First-principles data

Task: estimate the HSE06 hybrid DFT result for PtPd₂Nb (#123).
Answer: energy of formation -0.49 eV/atom

Q: What does SG4 give for hcp lutecium (remark: without LO-TO splitting)?
A: The top optical phonon is 125 cm-1.

Q: What does PBEsol+DMFT give for Pd₃Ge (#221)?
A: The largest lasting moment of a d shell in the paramagnet is 0.015 μB, the largest instantaneous moment of a d shell is 0.717 μB and the mass enhancement of the quasiparticles is 1.063.

Task: estimate the DFT-LDA result for Mo6GaSb (Pm-3).
Answer: energy of formation -0.08 eV/atom